DFT results

| crystal | system | theory | remark | point-defect segregation energy from bulk RuAl (negative if exothermic) [eV] |
|---|---|---|---|---|
| diffusion of the interstitial N along the coincidence interface of RuAl(110) with Ti(0001) | matched at 10:18 surface cells, rotated by 5.3°, Ti strained by -2.2% and -4.2% | DFT-r2SCAN | this method missed its lab check; an idealized interface; the defect probably lies lower away from the interface | -2.43 |
| diffusion of the pair of substitutional S and a vacancy on Ru sites along the coincidence interface of RuAl(110) with Ta-terminated WC-type TaN(0001) | matched at 6:10 surface cells, rotated by 24.7°, TaN strained by 1.6% and -0.5% | DFT-PBEsol | the same calculation in r2SCAN missed its lab check; an idealized interface; the defect's lowest form includes an antisite, and might come apart | -0.92 |